DFT results

PET-OMat-S+D3(BJ) (machine-learned potential) run on Cu2GaAlS4 (space group I-4), Hg substituting for Al, 1 in 4 finished: substitutional energy = 2.65 eV
PBE run on stishovite (SiO2) (space group P42/mnm), F dopant on an O site (F(O)), on 1 of 16 sublattice sites (remark: doubtful: it includes the strain energy of another functional's geometry) finished: substitutional energy = 4.24 eV
MACE-MPA-0+D3(BJ) (machine-learned potential) run on Te6O11Br2 (space group Cmcm), Bi dopant on a Te site (Bi(Te)) (3-fold site), on 1 of 12 sublattice sites finished: substitutional energy = -0.53 eV
PBE run on Cs3La3Si2I4 (space group Cc), Ba dopant on a La site (Ba(La)) (site 1 of 3), on 1 of 6 sublattice sites finished: substitutional energy = -0.05 eV